r2SCAN-D4/SMD//B3LYP-D4 run on the aqueous cleavage of the Si-O bond of Si(OSiH3)2F-OSiH3 (a cluster model of SiO2) by H2O2 (keeping its O-O bond), 3 further explicit waters, etchant at 1 mol/L, associative path (remark: this method missed its lab check; the change with temperature is unreliable) finished: log10 of the per-bond transition state theory rate in s⁻¹ at 80 °C in 1 M etchant = -0.2
ωB97M-V/C-PCM//B3LYP-D4 run on aqueous-phase HF attack on a GeH(GeH3)(OH)–H cluster representing germanium with cleavage of the Ge–H bond, direct mechanism with no adduct intermediate, 3 additional explicit waters, etchant concentration 1 mol/L (remark: this method missed its lab check; the change with temperature is unreliable; ωB97M-V's barriers for Ge and SiGe are far above those from measured etch rates) finished: log10 of the per-bond transition state theory rate in s⁻¹ at 80 °C in 1 M etchant = -7.1
ωB97M-V/C-PCM//B3LYP-D4 run on breaking of the Si-N bond in a cluster model of SiCN, Si(CH3)(OH)2-NHSiH3, on reaction with HF2⁻ in the aqueous phase, 3 additional explicit H₂O, etchant at 1 mol L⁻¹, associative reaction path (remark: this method missed its lab check; the change with temperature is unreliable; ωB97M-V's Si-N barriers are far below those from measured etch rates) finished: log10 of the per-bond transition state theory rate in s⁻¹ at 80 °C in 1 M etchant = 0.0
PBE0-D3(BJ)/SMD//B3LYP-D4 run on the aqueous cleavage of the Si-O bond of Si(OH)3-OSn(OH)3 (a cluster model of a silicate of Sn) by water (helped by H3PO4), 3 further explicit waters, etchant at 1 mol/L, associative path (remark: this method missed its lab check; the change with temperature is unreliable; the metal has fewer neighbors than in many solids, so may react far more easily than its film; the metal may hold too few waters; forms with a further bridge, which can be much lower, were left out) finished: log10 of the per-bond transition state theory rate in s⁻¹ at 80 °C in 1 M etchant = 2.9, log10 of the per-bond transition state theory rate in s⁻¹ at 160 °C in 1 M etchant = 4.6
r2SCAN-D4/SMD//B3LYP-D4 run on Ga(OH)2(H2O)–AsH2 + H2O (aqueous Ga–As cleavage, GaAs cluster model), no further explicit waters, etchant at 1 mol/L, hydrolysis (remark: this method missed its lab check; the change with temperature is unreliable; the metal has fewer neighbors than in many solids, so may react far more easily than its film; the metal may hold too few waters; ωB97M-V's barriers on metals are below measured ones) finished: log10 of the per-bond transition state theory rate in s⁻¹ at 80 °C in pure H2O = 0.7, log10 of the per-bond transition state theory rate in s⁻¹ at 160 °C in pure H2O = 2.0
PBE0-D3(BJ)/SMD//B3LYP-D4 run on aqueous cleavage of the Si-O bond of Si(CH2SiH3)(OH)2-OSiH3 (a cluster model of a low-k film or a silane's monolayer) by H3PO4, 3 additional explicit H₂O, etchant at 1 mol L⁻¹, associative reaction path (remark: this method missed its lab check; the change with temperature is unreliable) finished: log10 of the per-bond transition state theory rate in s⁻¹ at 80 °C in 1 M etchant = -0.6, log10 of the per-bond transition state theory rate in s⁻¹ at 160 °C in 1 M etchant = -0.3
PBE0-D3(BJ)/SMD//B3LYP-D4 run on the aqueous cleavage of the Si-O bond of Si(OH)3-OB(OH)3⁻ (a cluster model of borosilicate glass) by HF with H3O⁺, 3 further explicit waters, etchant at 1 mol/L, its parts already together, associative path (remark: this method missed its lab check; the change with temperature is unreliable) finished: log10 k (Eyring, per bond, k in s⁻¹, 80 °C, 1 M preassociated etchant) = 4.7
r2SCAN-D4/SMD//B3LYP-D4 run on H3PO4 attack on an In(OH)2(H2O)-NH2 cluster representing InN with In–N bond rupture in aqueous medium, extra explicit waters: 3, etchant: 1 M, path: new group binds to the metal first (remark: this method missed its lab check; the change with temperature is unreliable; the metal has fewer neighbors than in many solids, so may react far more easily than its film; the metal may hold too few waters; ωB97M-V's barriers on metals are below measured ones) finished: log10 of the per-bond transition state theory rate in s⁻¹ at 80 °C in 1 M etchant = 3.6, log10 of the per-bond transition state theory rate in s⁻¹ at 160 °C in 1 M etchant = 5.3
r2SCAN-D4/SMD//B3LYP-D4 run on Si(OH)F2–CH3 + HF (aqueous Si–C cleavage, low-k organosilicate cluster model), 3 additional explicit H₂O, etchant at 1 mol L⁻¹, associative reaction path (remark: this method missed its lab check; the change with temperature is unreliable) finished: log10 of the per-bond transition state theory rate in s⁻¹ at 80 °C in 1 M etchant = -7.9
ωB97M-V/C-PCM//B3LYP-D4 run on H3PO4 attack on a Zr(OH)3-OZr(OH)3 cluster representing ZrO2 with Zr–O bond rupture in aqueous medium, extra explicit waters: 3, etchant: 1 M, path: new group binds to the metal first (remark: this method missed its lab check; the change with temperature is unreliable; the metal has fewer neighbors than in many solids, so may react far more easily than its film; the metal may hold too few waters; ωB97M-V's barriers on metals are below measured ones; forms with a further bridge, which can be much lower, were left out) finished: log10 of the per-bond transition state theory rate in s⁻¹ at 80 °C in 1 M etchant = -3.8, log10 of the per-bond transition state theory rate in s⁻¹ at 160 °C in 1 M etchant = -1.3
ωB97M-V/C-PCM//B3LYP-D4 run on HF attack on a Si(OSiH3)(OH)2-OSiH3 cluster representing SiO2 with Si–O bond rupture in aqueous medium, no further explicit waters, etchant at 1 mol/L, associative path (remark: this method missed its lab check; the change with temperature is unreliable) finished: log10 of the per-bond transition state theory rate in s⁻¹ at 80 °C in 1 M etchant = -3.7
r2SCAN-D4/SMD//B3LYP-D4 run on the aqueous cleavage of the B-N bond of B(OH)2-NHBH2 (a cluster model of boron nitride) by HF2⁻, 3 further explicit waters, etchant at 1 mol/L, associative path (remark: this method missed its lab check; the change with temperature is unreliable) finished: log10 of the per-bond transition state theory rate in s⁻¹ at 80 °C in 1 M etchant = 3.0
r2SCAN-D4/SMD//B3LYP-D4 run on the aqueous cleavage of the Hf-O bond of Hf(OH)3-OZr(OH)3 (a cluster model of doped or mixed HfO2) by H3PO4, 3 further explicit waters, etchant at 1 mol/L, a path on which the metal first binds the new group (remark: this method missed its lab check; the change with temperature is unreliable; rough, as its top isn't a saddle; B3LYP-D4 and ωB97M-V disagree, so the saddle may be misplaced; the metal has fewer neighbors than in many solids, so may react far more easily than its film; the metal may hold too few waters; ωB97M-V's barriers on metals are below measured ones; forms with a further bridge, which can be much lower, were left out) finished: log10 of the per-bond transition state theory rate in s⁻¹ at 80 °C in 1 M etchant = 0.8, log10 of the per-bond transition state theory rate in s⁻¹ at 160 °C in 1 M etchant = 2.8
LC-ωPBE-D3(BJ)/SMD//B3LYP-D4 run on the aqueous oxidation of the Si-Ge bond of SiH(OH)2-GeH3 (a cluster model of SiGe) by HO2⁻, 3 further explicit waters, etchant at 1 mol/L, multistep oxidation (remark: this method missed its lab check; the change with temperature is unreliable; ωB97M-V's barriers for Ge and SiGe are far above those from measured etch rates) finished: log10 of the per-bond transition state theory rate in s⁻¹ at 80 °C in 1 M etchant = 5.0
LC-ωPBE-D3(BJ)/SMD//B3LYP-D4 run on aqueous cleavage of the Si-C bond of SiF-CH2 at a corner of the cage Si4(CH2)6, whose other corners bear H (a cluster model of SiC) by OH⁻, 3 additional explicit H₂O, etchant at 1 mol L⁻¹, associative reaction path (remark: this method missed its lab check; the change with temperature is unreliable) finished: log10 of the per-bond transition state theory rate in s⁻¹ at 80 °C in 1 M etchant = -8.8
PBE0-D3(BJ)/SMD//B3LYP-D4 run on wet-etch step in which aqueous HF2⁻ breaks the Si-O bond of SiF2-O in a SiF2O(SiH2O)2 ring model of strained SiO2, 3 additional explicit H₂O, etchant at 1 mol L⁻¹, associative reaction path (remark: this method missed its lab check; the change with temperature is unreliable) finished: log10 of the per-bond transition state theory rate in s⁻¹ at 80 °C in 1 M etchant = 7.0
ωB97M-V/C-PCM//B3LYP-D4 run on the aqueous cleavage of the Sn-O bond of Sn(OH)3-OSn(OH)3 (a cluster model of SnO2) by H3PO4, 3 further explicit waters, etchant at 1 mol/L, a path on which the metal first binds the new group (remark: this method missed its lab check; the change with temperature is unreliable; rough, as its top isn't a saddle; the metal has fewer neighbors than in many solids, so may react far more easily than its film; the metal may hold too few waters; ωB97M-V's barriers on metals are below measured ones; forms with a further bridge, which can be much lower, were left out) finished: log10 of the per-bond transition state theory rate in s⁻¹ at 80 °C in 1 M etchant = 3.5, log10 of the per-bond transition state theory rate in s⁻¹ at 160 °C in 1 M etchant = 5.1
ωB97M-V/C-PCM//B3LYP-D4 run on aqueous cleavage of the Ti-N bond of Ti(OH)3-NHTi(OH)3 (a cluster model of the oxidised surface of a nitride of Ti) by acetic acid, extra explicit waters: 3, etchant: 1 M, path: new group binds to the metal first (remark: this method missed its lab check; the change with temperature is unreliable; a lower path may exist; the metal has fewer neighbors than in many solids, so may react far more easily than its film; the metal may hold too few waters; ωB97M-V's barriers on metals are below measured ones; forms with a further bridge, which can be much lower, were left out) finished: log10 of the per-bond transition state theory rate in s⁻¹ at 80 °C in 1 M etchant = 10.5
r2SCAN-D4/SMD//B3LYP-D4 run on aqueous oxidation of the Si-Si bond of SiH(OH)-SiH2 in the ring SiH(OH)(SiH2)4 (a cluster model of amorphous silicon) by peracetic acid, stepwise oxidation mechanism, 3 additional explicit waters, etchant concentration 1 mol/L (remark: this method missed its lab check; the change with temperature is unreliable) finished: log10 of the per-bond transition state theory rate in s⁻¹ at 80 °C in 1 M etchant = 0.9
LC-ωPBE-D3(BJ)/SMD//B3LYP-D4 run on splitting of the Ti–N bond of Ti(OH)3-NHTi(OH)3 (a molecular model of the oxidised surface of titanium nitride) on reaction with NH3 in water, extra explicit waters: 3, etchant: 1 M, path: new group binds to the metal first (remark: this method missed its lab check; the change with temperature is unreliable; the metal has fewer neighbors than in many solids, so may react far more easily than its film; the metal may hold too few waters; ωB97M-V's barriers on metals are below measured ones; forms with a further bridge, which can be much lower, were left out) finished: log10 of the per-bond transition state theory rate in s⁻¹ at 80 °C in 1 M etchant = 5.8
PBE0-D3(BJ)/SMD//B3LYP-D4 run on aqueous etch step in which HF2⁻ breaks the Si-O bond of the SiF3-OSi(CH3)3 cluster (a model for a silylated oxide or low-k layer), 3 additional explicit H₂O, etchant at 1 mol L⁻¹, associative reaction path (remark: this method missed its lab check; the change with temperature is unreliable; rough, as its top isn't a saddle) finished: log10 of the per-bond transition state theory rate in s⁻¹ at 80 °C in 1 M etchant = 6.3
LC-ωPBE-D3(BJ)/SMD//B3LYP-D4 run on the aqueous cleavage of the Ge-O bond of Ge(OH)3-OSiH3 (a cluster model of SiGe's oxide) by HF, 3 further explicit waters, etchant at 1 mol/L, associative path (remark: this method missed its lab check; the change with temperature is unreliable) finished: log10 of the per-bond transition state theory rate in s⁻¹ at 80 °C in 1 M etchant = 5.5
LC-ωPBE-D3(BJ)/SMD//B3LYP-D4 run on wet-etch step in which aqueous F⁻ together with NH4⁺ breaks the Si-O bond of Si(OSiH3)3-OH (cluster model for SiO2), associative mechanism, 3 additional explicit waters, preformed etchant complex at 1 mol/L (remark: this method missed its lab check; the change with temperature is unreliable) finished: log10 k (Eyring, per bond, k in s⁻¹, 80 °C, 1 M preassociated etchant) = 0.1
PBE0-D3(BJ)/SMD//B3LYP-D4 run on the aqueous cleavage of the In-As bond of In(OH)2(H2O)-AsH2 (a cluster model of InAs) by HF2⁻, 3 further explicit waters, etchant at 1 mol/L, a path on which the metal first binds the new group (remark: this method missed its lab check; the change with temperature is unreliable; the metal has fewer neighbors than in many solids, so may react far more easily than its film; the metal may hold too few waters; ωB97M-V's barriers on metals are below measured ones) finished: log10 of the per-bond transition state theory rate in s⁻¹ at 80 °C in 1 M etchant = -1.8
r2SCAN-D4/SMD//B3LYP-D4 run on the aqueous cleavage of the Si-H bond of SiH(GeH3)F-H (a cluster model of SiGe) by water, 3 further explicit waters, in pure water, associative path (remark: this method missed its lab check; the change with temperature is unreliable) finished: log10 of the per-bond transition state theory rate in s⁻¹ at 80 °C in pure H2O = 3.6, log10 of the per-bond transition state theory rate in s⁻¹ at 160 °C in pure H2O = 3.6
PBE0-D3(BJ)/SMD//B3LYP-D4 run on oxidation in water of the germanium–hydrogen bond of Ge(GeH3)(OH)2-H, a cluster representing germanium, by H2O2, 3 extra explicit waters, c(etchant) = 1 mol/L, oxidation in one step (remark: this method missed its lab check; the change with temperature is unreliable; B3LYP-D4 and ωB97M-V disagree, so the saddle may be misplaced; ωB97M-V's barriers for Ge and SiGe are far above those from measured etch rates) finished: log10 of the per-bond transition state theory rate in s⁻¹ at 80 °C in 1 M etchant = -7.4
LC-ωPBE-D3(BJ)/SMD//B3LYP-D4 run on the aqueous cleavage of the Si-Si bond of SiH(OSiH3)(SiH3)-SiH3 (a cluster model of silicon's native oxide) by water, 3 further explicit waters, in pure water, associative path (remark: this method missed its lab check; the change with temperature is unreliable) finished: log10 of the per-bond transition state theory rate in s⁻¹ at 80 °C in pure H2O = -6.2, log10 of the per-bond transition state theory rate in s⁻¹ at 160 °C in pure H2O = -4.2
ωB97M-V/C-PCM//B3LYP-D4 run on cleavage of the Si-O bond in the hydrogen silsesquioxane model cluster SiH(OSiH3)2-OSiH3 by aqueous H3PO4, 3 additional explicit H₂O, etchant at 1 mol L⁻¹, associative reaction path (remark: this method missed its lab check; the change with temperature is unreliable) finished: log10 of the per-bond transition state theory rate in s⁻¹ at 80 °C in 1 M etchant = -0.9, log10 of the per-bond transition state theory rate in s⁻¹ at 160 °C in 1 M etchant = -0.4
LC-ωPBE-D3(BJ)/SMD//B3LYP-D4 run on reaction of the F⁻ anion with ScF2(H2O)–OSc(OH)2(H2O) (model compound for Sc2O3) that cleaves the Sc–O linkage in water, extra explicit waters: 3, etchant: 1 M, path: new group binds to the metal first (remark: this method missed its lab check; the change with temperature is unreliable; the metal has fewer neighbors than in many solids, so may react far more easily than its film; the metal may hold too few waters; ωB97M-V's barriers on metals are below measured ones; forms with a further bridge, which can be much lower, were left out) finished: log10 of the per-bond transition state theory rate in s⁻¹ at 80 °C in 1 M etchant = 5.2
r2SCAN-D4/SMD//B3LYP-D4 run on reaction [Ga(OH)3–NH2]⁻(aq) + HCl(aq) (Ga–N cleavage, cluster model of GaN in alkali), via initial addition of the incoming ligand to the metal, 1 M etchant as a preformed complex, 3 added explicit waters (remark: this method missed its lab check; the change with temperature is unreliable; the metal has fewer neighbors than in many solids, so may react far more easily than its film; the metal may hold too few waters; ωB97M-V's barriers on metals are below measured ones) finished: log10 k (Eyring, per bond, k in s⁻¹, 80 °C, 1 M preassociated etchant) = 8.2
PBE0-D3(BJ)/SMD//B3LYP-D4 run on acid hydrolysis of the In–N bond in the InN cluster model In(OH)2(H2O)-NH2 by aqueous H3O⁺, explicit solvation by 3 extra waters, 1 molar etchant, hydrolytic mechanism (remark: this method missed its lab check; the change with temperature is unreliable; the metal has fewer neighbors than in many solids, so may react far more easily than its film; the metal may hold too few waters; ωB97M-V's barriers on metals are below measured ones) finished: log10 of the per-bond transition state theory rate in s⁻¹ at 80 °C in 1 M etchant = 4.8, log10 of the per-bond transition state theory rate in s⁻¹ at 160 °C in 1 M etchant = 6.4
PBE0-D3(BJ)/SMD//B3LYP-D4 run on the aqueous cleavage of the Ge-O bond of GeF3-OSiH3 (a cluster model of SiGe's oxide) by OH⁻, 3 further explicit waters, etchant at 1 mol/L, associative path (remark: this method missed its lab check; the change with temperature is unreliable; rough, as its top isn't a saddle) finished: log10 of the per-bond transition state theory rate in s⁻¹ at 80 °C in 1 M etchant = 5.4